DFT results

[r2SCAN+rVV10 with HSE06 band edges] FeP₂(101) with a Cr(100) overlayer (remark: this method failed a lab check: a barrier's change between two metals on one substrate): φ_Bn = 0.71 eV, φ_Bp = 0.90 eV
[r2SCAN+rVV10] trigonal La₂O₃(0001) deposited on TiO₂(101) [I4₁/amd]: work per unit area to separate the interface into two free surfaces = 1.61 J m⁻², shortest nearest-neighbour distance across the interface = 1.84 Å, interface dipole potential step ΔV = -1.42 eV
[r2SCAN with HSE06 band edges] Sc₃Hf–HfSiO₄ interface (remark: a learned potential made the glass; doubtful): φ_Bp = 5.073 eV
[r2SCAN with HSE06 band edges] TaPt₃/ZnO(101̄0) (remark: this method failed its lab check): φ_Bn = -0.16 eV, φ_Bp = 2.66 eV